Calculated properties

Crystal	Case	Theory	Remark	Thermodynamic charge-state transition energy (+1/-1) measured from the valence band top of amorphous In2O3 [eV]
H_i near the a-HfO2/a-In2O3 interface	1.7 Å from interface 2 in a-In2O3, bonded to 1 O for q = +1 and to 2 In for q = -1	TASK	one site in one model; one charge is only metastable; the same calculation in HSE06 missed its lab check	3.16